Calculated properties

According to DFT (LDA), the neutral Cd self-interstitial (Cd_i) in tetragonal Pd5CdAs (space group P4/mmm) (28-atom host supercell) has a DOS within ~0.4 eV of E_F of 0.297 states/eV per atom. At the PBE+SOC level, hexagonal ZrTi2 (space group P6/mmm) shows a DOS within ~0.4 eV of E_F of 1.129 states/eV per atom. According to PW91, cubic KIn3 (space group Fm-3m) (remark: doubtful) has a DOS within ~0.4 eV of E_F of 0.317 states/eV per atom. According to DFT-r2SCAN, the neutral Hf vacancy (VHf) in monoclinic HfTiSi4 (space group P2_1/m) (24-atom host supercell) has a DOS within ~0.4 eV of E_F of 0.279 states/eV per atom. According to r2SCAN+D3(BJ), neutral Bi on the Se site (BiSe) (3-fold site) in rhombohedral Bi3Se4 (space group R-3m) (28-atom host supercell) has a DOS within ~0.4 eV of E_F of 0.269 states/eV per atom. According to r2SCAN+SOC, orthorhombic W2MoGe2Si4 (space group Imm2) has a DOS within ~0.4 eV of E_F of 0.131 states/eV per atom. According to DFT (LDA), rhombohedral PbSiGe2 (space group R3m) has a DOS within ~0.4 eV of E_F of 0.113 states/eV per atom. At the DFT-r2SCAN level, A15 Mo3Si (space group Pm-3n) shows a DOS within ~0.4 eV of E_F of 0.457 states/eV per atom. According to r2SCAN+D3(BJ)-ATM, a B-on-Si substitution (BSi) in monoclinic GeSi2C2Sn (space group Cm) (1/10 substitution) has a DOS within ~0.4 eV of E_F of 0.172 states/eV per atom. According to r2SCAN+rVV10, an I-on-S substitution (IS) (next to 3 Ta) in trigonal TaMoS2Se2 (space group P3m1) (1/8 substitution) has a DOS within ~0.4 eV of E_F of 0.232 states/eV per atom. According to DFT-PBE, Zr4CN3 (space group Cmmm) has a DOS within ~0.4 eV of E_F of 0.290 states/eV per atom. According to DFT-r2SCAN, neutral O at an interstitial site (O_i) in hexagonal WMoN2 (space group P6_3/mmc) (32-atom host supercell) (remark: doubtful: the average over energy may be far from the value at the Fermi level itself, and can even change the other way) has a DOS within ~0.4 eV of E_F of 0.322 states/eV per atom. According to PBE+D3(BJ), a neutral Br-on-C antisite in YCBr (space group C2/m) (24-atom cell) has a DOS within ~0.4 eV of E_F of 0.224 states/eV per atom. According to DFT-PBEsol, Co2Ni2AsP3 (space group Pmm2) has a DOS within ~0.4 eV of E_F of 0.567 states/eV per atom. At the rev-vdW-DF2 level, a Sn-on-Pt substitution (SnPt) in trigonal PtSSe (space group P3m1) (1/9 substitution) shows a DOS within ~0.4 eV of E_F of 0.153 states/eV per atom. According to DFT (LDA), MgSiTe3 (space group R3m) has a DOS within ~0.4 eV of E_F of 0.521 states/eV per atom. According to r2SCAN+D3(BJ), an In-on-Sn substitution (InSn) in trigonal ZrSnTe4 (space group P-3m1) (1/4 substitution) has a DOS within ~0.4 eV of E_F of 0.330 states/eV per atom. According to DFT-PBEsol, orthorhombic CsTeSeO6 (space group Imma) has a DOS within ~0.4 eV of E_F of 0.092 states/eV per atom. At the DFT-r2SCAN level, the neutral vanadium vacancy (Vac_V) in trigonal NbVC (space group P3m1) (27-atom host supercell) shows a DOS within ~0.4 eV of E_F of 0.598 states/eV per atom. According to DFT-PBEsol, an Ag-on-Mg substitution (AgMg) in orthorhombic MgW (space group Cmmm) (-1% biaxial strain in the (010) plane, 1/18 doping) has a DOS within ~0.4 eV of E_F of 0.579 states/eV per atom. According to r2SCAN+SOC, rhombohedral Al4Zr2C5 (space group R-3m) has a DOS within ~0.4 eV of E_F of 0.144 states/eV per atom. According to r2SCAN+rVV10, a Cl-on-S substitution (ClS) in rhombohedral NiS (dopant: Cl, 16.7%) has a DOS within ~0.4 eV of E_F of 0.632 states/eV per atom. At the PBE+D3(BJ) level, a Nb-on-Ta substitution (NbTa) (site 2 of 2) in monoclinic HfZrTa2Te8 (space group P2/m) (1/4 substitution) shows a DOS within ~0.4 eV of E_F of 0.476 states/eV per atom. According to WC, orthorhombic Zr6CN5 (space group Cmmm) has a DOS within ~0.4 eV of E_F of 0.288 states/eV per atom. At the DFT (LDA) level, orthorhombic HfTi3N4 (space group Cmmm) shows a DOS within ~0.4 eV of E_F of 0.399 states/eV per atom. According to vdW-DF, a neutral S vacancy (site 1 of 3) in NbWS3Se (space group P3m1) (24-atom cell) (remark: doubtful) has a DOS within ~0.4 eV of E_F of 0.430 states/eV per atom. According to DFT-PBE, cubic double perovskite Ba2CaOsO6 has a DOS within ~0.4 eV of E_F of 0.388 states/eV per atom, an electron spin polarization in an energy window around E_F of 64.52 % and a largest local magnetic moment (spin contribution) of 1.279 Bohr magnetons. According to DFT-r2SCAN, a Nb-on-Hf substitution (NbHf) in orthorhombic HfTiN (space group Cmmm) (1/8 substitution) has a DOS within ~0.4 eV of E_F of 0.427 states/eV per atom. According to DFT-r2SCAN, a neutral Ce vacancy in CeNiAs (space group P63/mmc) (24-atom cell) (remark: doubtful) has a DOS within ~0.4 eV of E_F of 0.849 states/eV per atom and an electron spin polarization in an energy window around E_F of 61.20 %. According to GFN1-xTB (tight binding), trigonal Pt3S2Se4 (space group P-3m1) has a DOS within ~0.4 eV of E_F of 0.295 states/eV per atom. According to DFT-PBE, trigonal Ge3C (space group P3m1) has a DOS within ~0.4 eV of E_F of 0.128 states/eV per atom. At the DFT-r2SCAN level, cubic Ga4As3N (space group P-43m) (remark: doubtful) shows a DOS within ~0.4 eV of E_F of 0.070 states/eV per atom.